{"compound": "hydroxylated monoclinic HfO2(001), with 7.6 bridging OH per nm²", "system": "band of the O-H stretch of hydrogen-bonded OH bonded to two Hf (the lower in wavenumber of 2 such; one mode per cell) at the reacting site after the step O-H* + MoO2Cl2 → O-MoO2Cl* + HCl, 1.1 nm² cell", "method": "r2SCAN+rVV10", "remark": "not checked against measurements; the product may have lower forms", "out-of-plane IR intensity per cell [km/mol]": 2.7}
{"compound": "clean In2O3(111), bixbyite (D5_3) structure", "system": "reaction InCl3(CO)2* + 3 H* (on O) → In vacancy holding 3 H + InCl3(CO)2(g) at a top In atom (originally bonded to 5 O), 1.78 nm² slab cell", "method": "ωB97M-V//r2SCAN+rVV10", "remark": "not checked against measurements; a state may be metastable", "E_des of the etch product [eV]": 2.79}
{"compound": "SiHCl3* dissociation into SiCl3* and H* on Si-terminated TaSi2(10-12) with 15.7 preadsorbed F atoms per nm²", "system": "slab cell with a surface area of 1.53 nm²", "method": "rev-vdW-DF2", "remark": "the layer has a lower arrangement that the search missed; the surface itself rearranges; counts from the reactant's rearranged layer; the top may be too high, as its layer is in a higher form than the reactant's; the search may have missed a lower arrangement of the layer; may include a further rebuilding of the surface", "Si-H separation at the saddle point for the dissociating bond [Å]": 2.15, "ν‡ (magnitude of the imaginary frequency, fixed slab) [1/cm]": 561, "net QTAIM charge on the adsorbate in the transition state [e]": -0.29, "ZPE(TS) − ZPE(reactant state) [eV]": -0.06}
{"compound": "a Ga vacancy near the interface of pseudomorphic Al0.25Ga0.75N on GaN(0001)", "system": "6.2 Å into the GaN from interface 1, the Ga face, (0001), of GaN against Al0.25Ga0.75N, at a site bonded to 4 N", "method": "HSE06", "remark": "one site in one model; the defect moves or rebonds away from this site; this method missed its lab check", "isotropic hyperfine coupling constant A_iso of the 14N nucleus with the most spin density, charge state +4 [MHz]": 33.8}